First-principles data

Formula; System; Theory; Remark; Result
wurtzite-structure Al₀.₇₅Sc₀.₂₅N with 8.33% of its cation sites occupied by B; (0001) film at +1% biaxial strain, one quasi-random Al32Sc12B4N48 cell, single domain; DFT-r2SCAN; not checked against measurements; "C11 292 GPa; C12 129 GPa; C13 119 GPa; C33 224 GPa; C44 107 GPa"
Pca2_1 Hf₀.₅Zr₀.₅O₂:(Al,Ga) with 3.12% Al and 3.12% Ga on the cation sublattice and 1.56% charge-compensating V_O on the O sublattice; stress-free, one quasi-random Hf15Zr15AlGaO63 cell, single domain, axis 1 the long one and 3 along the polarization as counted from fluorite; DFT-PBEsol; not checked against measurements; "C11 320 GPa; C22 372 GPa; C33 376 GPa; C23 127 GPa; C13 98 GPa; C12 128 GPa"
wurtzite-structure ZnO with 16.7% of its cation sites occupied by Cd; stress-free, one quasi-random Zn40Cd8O48 cell, single domain; DFT-HSE06; not checked against measurements; "C11 196 GPa; C12 116 GPa; C13 102 GPa; C33 196 GPa; C44 38 GPa"
wurtzite-structure AlN with 16.7% of its cation sites occupied by B; (0001) film at +2% biaxial strain, one quasi-random Al40B8N48 cell, single domain; r2SCAN+rVV10; not checked against measurements; "C11 382 GPa; C12 120 GPa; C13 116 GPa; C33 355 GPa; C44 132 GPa"
wurtzite AlN alloyed with Mg and Zr at 16.7% and 16.7% of the cation sites, respectively; (0001) film at +3% biaxial strain, one quasi-random Al32Mg8Zr8N48 cell, single domain; DFT-r2SCAN; not checked against measurements; "C11 275 GPa; C12 114 GPa; C13 116 GPa; C33 162 GPa; C44 115 GPa"
polar Pca2₁ Hf₀.₅Zr₀.₅O₂ with cation-site fractions of 12.5% Ga and 12.5% Ta; stress-free, one quasi-random Hf12Zr12Ga4Ta4O64 cell, single domain, axis 1 the long one and 3 along the polarization as counted from fluorite; DFT-HSE06; "not checked against measurements; the polar phase is strongly distorted"; "C11 116 GPa; C22 342 GPa; C33 351 GPa; C23 118 GPa; C13 15 GPa; C12 67 GPa"
polar Pca2₁ ZrO₂ with cation-site fractions of 3.12% Sr and 3.12% Mo; stress-free, one quasi-random Zr30SrMoO64 cell, single domain, axis 1 the long one and 3 along the polarization as counted from fluorite; DFT-r2SCAN; not checked against measurements; "C11 247 GPa; C22 349 GPa; C33 344 GPa; C23 107 GPa; C13 61 GPa; C12 86 GPa"
wurtzite-structure GaN with 16.7% of its cation sites occupied by Sc; (0001) film at -2% biaxial strain, one quasi-random Ga40Sc8N48 cell, single domain; DFT-r2SCAN; not checked against measurements; "C11 341 GPa; C12 158 GPa; C13 121 GPa; C33 354 GPa; C44 78 GPa"
polar orthorhombic (Pca21) ZrO2 with Ti on 6.25% of the cation sites; (001) film at +3% biaxial strain, one quasi-random Zr30Ti2O64 cell, single domain, axis 1 the long one and 3 along the polarization as counted from fluorite; DFT (LDA); not checked against measurements; "C11 204 GPa; C22 339 GPa; C33 327 GPa; C23 108 GPa; C13 70 GPa; C12 48 GPa"
anion-substituted WZ ZnO ([Se] = 2.08% of anions); stress-free, Zn48O47Se cell, single domain; DFT (LDA); not checked against measurements; "C11 216 GPa; C12 135 GPa; C13 120 GPa; C33 234 GPa; C44 37 GPa"
polar Pca2₁ ZrO₂ with cation-site fractions of 3.12% Y and 3.12% Ta; stress-free, one quasi-random Zr30YTaO64 cell, single domain, axis 1 the long one and 3 along the polarization as counted from fluorite; DFT-PBEsol; not checked against measurements; "C11 359 GPa; C22 372 GPa; C33 359 GPa; C23 125 GPa; C13 110 GPa; C12 143 GPa"
Pca2₁ Hf₀.₅Zr₀.₅O₂ with 6.25% Ce on the cation sites; (001) film at -3% biaxial strain, one quasi-random Hf15Zr15Ce2O64 cell, single domain, axis 1 the long one and 3 along the polarization as counted from fluorite; DFT-PBEsol; not checked against measurements; "C11 452 GPa; C22 386 GPa; C33 418 GPa; C23 161 GPa; C13 154 GPa; C12 214 GPa"
Pca2₁ ZrO₂ with 3.12% Ca on cation sites, compensated by vacancies on 1.56% of O sites; (001) film at +2% biaxial strain, one quasi-random Zr31CaO63 cell, single domain, axis 1 the long one and 3 along the polarization as counted from fluorite; DFT-r2SCAN; not checked against measurements; "C11 211 GPa; C22 342 GPa; C33 340 GPa; C23 105 GPa; C13 61 GPa; C12 59 GPa"
wurtzite-structure AlN with 16.7% of its cation sites occupied by Sc; stress-free, one quasi-random Al40Sc8N48 cell, single domain; DFT-HSE06; -; "C11 354 GPa; C12 147 GPa; C13 126 GPa; C33 283 GPa; C44 112 GPa"
Ge-doped, O-deficient polar orthorhombic Pca2_1 ZrO₂ with Ge on 3.12% of cation sites and uncompensated vacancies on 1.56% of O sites; stress-free, one quasi-random Zr31GeO63 cell, single domain, axis 1 the long one and 3 along the polarization as counted from fluorite; DFT (LDA); not checked against measurements; "C11 380 GPa; C22 365 GPa; C33 354 GPa; C23 122 GPa; C13 118 GPa; C12 152 GPa"
Pca2₁ HfO₂ with 3.12% Mg on cation sites, compensated by vacancies on 1.56% of O sites; (001) film at +1% biaxial strain, one quasi-random Hf31MgO63 cell, single domain, axis 1 the long one and 3 along the polarization as counted from fluorite; r2SCAN+rVV10; not checked against measurements; "C11 341 GPa; C22 392 GPa; C33 385 GPa; C23 121 GPa; C13 97 GPa; C12 119 GPa"
wurtzite ZnO alloyed with Li and In at 4.17% and 4.17% of the cation sites, respectively; stress-free, one quasi-random Zn44Li2In2O48 cell, single domain; DFT-HSE06; not checked against measurements; "C11 201 GPa; C12 113 GPa; C13 98 GPa; C33 201 GPa; C44 42 GPa"
polar orthorhombic (Pca21) ZrO2 with Lu on 6.25% of the cation sites and Ta on 6.25% of the cation sites; stress-free, one quasi-random Zr28Lu2Ta2O64 cell, single domain, axis 1 the long one and 3 along the polarization as counted from fluorite; r2SCAN+rVV10; not checked against measurements; "C11 370 GPa; C22 384 GPa; C33 371 GPa; C23 125 GPa; C13 109 GPa; C12 144 GPa"
Pca2₁ HfO₂ with 3.12% Ca on cation sites, compensated by vacancies on 1.56% of O sites; stress-free, one quasi-random Hf31CaO63 cell, single domain, axis 1 the long one and 3 along the polarization as counted from fluorite; r2SCAN+rVV10; not checked against measurements; "C11 395 GPa; C22 400 GPa; C33 397 GPa; C23 131 GPa; C13 120 GPa; C12 154 GPa"
wurtzite GaN with Mg on 25% of the cation sites and Ta on 12.5% of the cation sites; stress-free, one quasi-random Ga30Mg12Ta6N48 cell, single domain; DFT-PBEsol; not checked against measurements; "C11 267 GPa; C12 117 GPa; C13 98 GPa; C33 245 GPa; C44 71 GPa"
wurtzite-structure AlN with 33.3% of its cation sites occupied by Sc; (0001) film at -1% biaxial strain, one quasi-random Al32Sc16N48 cell, single domain; DFT (LDA); not checked against measurements; "C11 318 GPa; C12 164 GPa; C13 143 GPa; C33 215 GPa; C44 94 GPa"
wurtzite AlN alloyed with Be and Si at 12.5% and 12.5% of the cation sites, respectively; stress-free, one quasi-random Al36Be6Si6N48 cell, single domain; DFT-PBEsol; not checked against measurements; "C11 383 GPa; C12 132 GPa; C13 105 GPa; C33 351 GPa; C44 113 GPa"
wurtzite-type GaN doped with beryllium on 2.08% of the cation sites and oxygen on 2.08% of the anion sites; stress-free, one quasi-random Ga47BeN47O cell, single domain; DFT-PBEsol; not checked against measurements; "C11 334 GPa; C12 123 GPa; C13 91 GPa; C33 379 GPa; C44 90 GPa"
wurtzite GaN with Hf on 18.8% of the cation sites and compensating vacancies on 6.25% of the cation sites; stress-free, one quasi-random Ga36Hf9N48 cell, single domain; DFT-HSE06; not checked against measurements; "C11 286 GPa; C12 125 GPa; C13 105 GPa; C33 220 GPa; C44 78 GPa"
wurtzite-structure Al₀.₆₇Sc₀.₃₃N with 8.33% of its cation sites occupied by Y; (0001) film at -1% biaxial strain, one quasi-random Al28Sc16Y4N48 cell, single domain; DFT-r2SCAN; not checked against measurements; "C11 282 GPa; C12 150 GPa; C13 130 GPa; C33 218 GPa; C44 88 GPa"
Pca2₁ ZrO₂ with 3.12% Mg on cation sites, compensated by vacancies on 1.56% of O sites; (111) film at +1% biaxial strain, one quasi-random Zr31MgO63 cell, single domain, axis 1 the long one and 3 along the polarization as counted from fluorite; DFT-PBEsol; not checked against measurements; "C11 311 GPa; C22 356 GPa; C33 358 GPa; C23 117 GPa; C13 94 GPa; C12 119 GPa"
Pca2₁ HfO₂ with 6.25% Y on cation sites, compensated by vacancies on 1.56% of O sites; stress-free, one quasi-random Hf30Y2O63 cell, single domain, axis 1 the long one and 3 along the polarization as counted from fluorite; DFT-PBEsol; not checked against measurements; "C11 371 GPa; C22 380 GPa; C33 377 GPa; C23 128 GPa; C13 117 GPa; C12 148 GPa"
wurtzite GaN with Mg on 8.33% of the cation sites and Ta on 4.17% of the cation sites; stress-free, one quasi-random Ga42Mg4Ta2N48 cell, single domain; DFT-HSE06; not checked against measurements; "C11 337 GPa; C12 129 GPa; C13 100 GPa; C33 353 GPa; C44 92 GPa"
wurtzite-structure GaN with 16.7% of its cation sites occupied by Dy; stress-free, one quasi-random Ga40Dy8N48 cell, single domain; r2SCAN+rVV10; not checked against measurements; "C11 288 GPa; C12 134 GPa; C13 114 GPa; C33 288 GPa; C44 76 GPa"
w-AlN with 6.25% Zr and 2.08% compensating vacancies on the cation sublattice; (0001) film at -2% biaxial strain, one quasi-random Al44Zr3N48 cell, single domain; DFT-r2SCAN; not checked against measurements; "C11 399 GPa; C12 167 GPa; C13 116 GPa; C33 350 GPa; C44 104 GPa"
Pca2₁ HfO₂ with 12.5% Al on cation sites, compensated by vacancies on 3.12% of O sites; (111) film at -2% biaxial strain, one quasi-random Hf28Al4O62 cell, single domain, axis 1 the long one and 3 along the polarization as counted from fluorite; r2SCAN+rVV10; "not checked against measurements; a more distorted form of the stress-free polar phase is lower"; "C11 265 GPa; C22 358 GPa; C33 345 GPa; C23 102 GPa; C13 55 GPa; C12 97 GPa"
polar orthorhombic Hf₀.₅Zr₀.₅O₂ (space group Pca2_1) with 3.12% of the cations replaced by Al and 1.56% of the anions replaced by F; stress-free, one quasi-random Zr16Hf15AlO63F cell, single domain, axis 1 the long one and 3 along the polarization as counted from fluorite; r2SCAN+rVV10; not checked against measurements; "C11 368 GPa; C22 396 GPa; C33 389 GPa; C23 130 GPa; C13 107 GPa; C12 141 GPa"